crystal & symmetry & functional & result & measured \\
\hline
V3Fe2CoO8 & R-3m & DFT-r2SCAN & density 5.14 g/cm³; decomposition energy (negative if stable) 15 meV/atom; cohesion energy 5.75 eV atom⁻¹; electronic density of states at the Fermi level N(EF) 0.33 per eV per atom & - \\
perovskite InBiO3 & Pna21 & DFT-r2SCAN & density 8.72 g/cm³; decomposition energy (negative if stable) 29 meV/atom; cohesion energy 4.18 eV atom⁻¹ & - \\
Ti2PtO6 & P-31m & r2SCAN+rVV10 & density 6.16 g/cm³; decomposition energy (negative if stable) 212 meV/atom; cohesion energy 5.94 eV atom⁻¹ & - \\
K2NiVF6 & Fm-3m & DFT-r2SCAN & density 3.74 g/cm³; decomposition energy (negative if stable) 75 meV/atom; cohesion energy 4.49 eV atom⁻¹ & - \\
CrFe3O6 & C2 & r2SCAN+U & density 4.87 g/cm³; decomposition energy (negative if stable) 50 meV/atom & - \\
Ta2ZnO6 & P-31m & DFT-r2SCAN & density 8.34 g/cm³; cohesion energy 6.52 eV atom⁻¹ & - \\
MnLaSb2 & P4/nmm & DFT-r2SCAN & density 6.78 g/cm³; decomposition energy (negative if stable) 27 meV/atom; cohesion energy 3.92 eV atom⁻¹; electronic density of states at the Fermi level N(EF) 0.22 per eV per atom & - \\
LaLiSi & P63/mmc & DFT-r2SCAN & density 4.12 g/cm³; cohesion energy 4.00 eV atom⁻¹; electronic density of states at the Fermi level N(EF) 0.121 per eV per atom & - \\
Lu2Ge2O7 & C2/m & DFT-PBEsol & density 6.78 g/cm³ & - \\
VCl2 & Pnn2 & r2SCAN+U+rVV10 & density 3.18 g/cm³; decomposition energy (negative if stable) 57 meV/atom & VCl2 (P-3m1): density 3.09 g/cm³ (293 K) \\
SnTi3C2 MAX phase & - & DFT-r2SCAN & density 5.97 g/cm³; decomposition energy (negative if stable) -32 meV/atom; cohesion energy 6.32 eV atom⁻¹; electronic density of states at the Fermi level N(EF) 0.33 per eV per atom & density 5.95 g/cm³ (theoretical density from lattice parameters) \\
FePO4 & Pnma & DFT-r2SCAN & density 2.44 g/cm³; cohesion energy 5.32 eV atom⁻¹ & FePO4 (α, trigonal, P3121): density 3.02 g/cm³ \\
Pb2Pd3Ba & Pmmn & DFT-r2SCAN & density 10.04 g/cm³; decomposition energy (negative if stable) 23 meV/atom; cohesion energy 3.81 eV atom⁻¹; electronic density of states at the Fermi level N(EF) 0.35 per eV per atom & - \\
Hg2NbTi3C2 & P3m1 & DFT-r2SCAN & density 9.17 g/cm³; cohesion energy 5.20 eV atom⁻¹; electronic density of states at the Fermi level N(EF) 0.61 per eV per atom & - \\
Al3In2P5 & I-4m2 & r2SCAN+rVV10 & density 3.47 g/cm³; decomposition energy (negative if stable) 14 meV/atom; cohesion energy 3.99 eV atom⁻¹ & - \\
Os2VTa3B3 & Pmma & DFT-PBE & density 15.17 g/cm³; cohesion energy 7.88 eV atom⁻¹; electronic density of states at the Fermi level N(EF) 0.35 per eV per atom & - \\
PdICl & P21/c & rev-vdW-DF2 & density 5.45 g/cm³; decomposition energy (negative if stable) -1 meV/atom & - \\
AlRbGe2O6 & C2/m & r2SCAN+rVV10 & density 4.16 g/cm³; decomposition energy (negative if stable) 40 meV/atom; cohesion energy 5.26 eV atom⁻¹ & - \\
Al2VTi & P4/mmm & DFT-r2SCAN & density 4.22 g/cm³; electronic density of states at the Fermi level N(EF) 0.63 per eV per atom & - \\
Zr3Cu4Ge4 & Immm & DFT-PBE & density 7.70 g/cm³; decomposition energy (negative if stable) 22 meV/atom; cohesion energy 4.81 eV atom⁻¹; electronic density of states at the Fermi level N(EF) 0.51 per eV per atom & - \\
CrMn15O24 & R-3 & r2SCAN+U & density 4.95 g/cm³; decomposition energy (negative if stable) 2 meV/atom & - \\
PdFeF6 & R-3 & DFT-r2SCAN & density 4.53 g/cm³; decomposition energy (negative if stable) 38 meV/atom; cohesion energy 3.77 eV atom⁻¹ & - \\
LaGeI & P4/nmm & r2SCAN+rVV10 & density 6.08 g/cm³; cohesion energy 4.45 eV atom⁻¹; electronic density of states at the Fermi level N(EF) 0.229 per eV per atom & - \\
MoCl4 & P2/m & r2SCAN+rVV10 & density 3.29 g/cm³; cohesion energy 3.38 eV atom⁻¹; electronic density of states at the Fermi level N(EF) 0.58 per eV per atom & MoCl4 (phase not stated): density 3.192 g/cm³, cohesive energy 3.37 eV per atom (heats of formation) \\
SrTl2F4 & Pbam & DFT-PBE & density 6.02 g/cm³; decomposition energy (negative if stable) 49 meV/atom; cohesion energy 4.09 eV atom⁻¹ & - \\
AuRbBr3 & C2/m & r2SCAN+rVV10 & density 5.35 g/cm³; decomposition energy (negative if stable) -6 meV/atom; cohesion energy 2.78 eV atom⁻¹ & - \\
InS & R-3m & r2SCAN+rVV10 & density 5.22 g/cm³; cohesion energy 3.47 eV atom⁻¹ & InS (Pnnm): density 5.18 g/cm³ \\
S3O4Cl4 & P1 & r2SCAN+D3 & density 1.88 g/cm³ & - \\
NiFeVO5 & C2/c & r2SCAN+U & density 4.25 g/cm³; decomposition energy (negative if stable) 42 meV/atom & - \\
Be13Gd & Fm-3c & r2SCAN+rVV10 & density 3.43 g/cm³; decomposition energy (negative if stable) -109 meV/atom; cohesion energy 4.10 eV atom⁻¹; electronic density of states at the Fermi level N(EF) 0.22 per eV per atom & density 3.363 g/cm³ (X-ray density) \\
VCrO4 & Pnma & r2SCAN+U & density 4.01 g/cm³; decomposition energy (negative if stable) -1 meV/atom & - \\
EuLaRbF6 & P-62c & DFT-r2SCAN & density 5.76 g/cm³; decomposition energy (negative if stable) 35 meV/atom; cohesion energy 5.35 eV atom⁻¹ & - \\